First-principles data

monoclinic HfO2 in P21/c, Co on Hf's site, charge -1, spin 2, about C1 symmetry
functional: DD-PBE0 on HSE06 geometries
total cobalt spin population: 3.17 electrons
total hafnium spin population: 0.02 electrons
total oxygen spin population: 0.81 electrons

InGaZnO4 in P2/m, Co on Ga's site, Ga and Zn ordered in rows, charge +1, spin 3/2, about Cs symmetry
functional: r2SCAN on HSE06 geometries
remark: the ground state is unsure
total cobalt spin population: 2.28 electrons
total gallium spin population: 0.01 electrons
total indium spin population: 0.00 electrons
total oxygen spin population: 0.66 electrons
total zinc spin population: 0.05 electrons